Calculated properties

PBE run on In2Ga4P3Sb3 (Pmm2), neutral O interstitial, 24-atom cell, from the pure elements (remark: doubtful: it includes the strain energy of another functional's geometry) finished: formation energy E_f = -1.61 eV
PET-OMAD-S (machine-learned potential) run on NiS (P42/mmc), neutral H interstitial, 32-atom cell, S-rich finished: formation energy E_f = -0.12 eV
r²SCAN+D3(BJ) run on TaNb3S4Se4 (P3m1), neutral Nb vacancy (site 1 of 3), 36-atom cell, from the pure elements finished: formation energy E_f = 5.51 eV
PET-OMat-S (machine-learned potential) run on rhombohedral B2NP (R3m, rhombohedral), neutral B self-interstitial, 28-atom cell, μi = μi(pure element) finished: formation energy E_f = 2.06 eV
LDA run on Cd2SSe (R-3m), neutral Se-on-S antisite, 28-atom cell, from the pure elements (remark: doubtful: it includes the strain energy of another functional's geometry) finished: formation energy E_f = 0.17 eV
PET-OMAD-S (machine-learned potential) run on monoclinic Pt3TeSe5 (Cm, monoclinic), neutral Se vacancy (site 5 of 5), 27-atom cell, μi = μi(pure element) (remark: doubtful: it includes the strain energy of another functional's geometry) finished: formation energy E_f = 2.22 eV
PBE run on altaite (PbTe), neutral Te self-interstitial, supercell size: 32 atoms, chemical potential limit: Te-rich (remark: doubtful: it includes the strain energy of another functional's geometry) finished: formation energy E_f = 2.82 eV
rev-vdW-DF2 run on trigonal YGe2SbTe5 (P3m1, trigonal), neutral Te vacancy (next to 6 Ge), 36-atom cell, μi = μi(pure element) finished: formation energy E_f = 2.52 eV
PBE+D3 run on monoclinic ordered In0.4Ga0.4Al0.2P (Cm, monoclinic), neutral interstitial Cu, 30-atom cell, μi = μi(pure element) (remark: doubtful: it includes the strain energy of another functional's geometry) finished: formation energy E_f = 2.41 eV
revTPSS run on orthorhombic ordered Sn0.5Ge0.25Si0.25O2 (Cmm2, orthorhombic), neutral O self-interstitial, 48-atom cell, μi = μi(pure element) (remark: doubtful: it includes the strain energy of another functional's geometry) finished: formation energy E_f = 2.60 eV
PET-OMAD-S+D3(BJ) (machine-learned potential) run on PtZrSn2S4Se4, neutral Sn vacancy in a sheet, 36-atom cell, μi = μi(pure element) finished: formation energy E_f = 3.35 eV
PBE run on rhombohedral ordered Ga1.5Al0.5O3 (R3, rhombohedral), neutral Ga antisite on the Al site, 40-atom cell, μi = μi(pure element) finished: formation energy E_f = 3.04 eV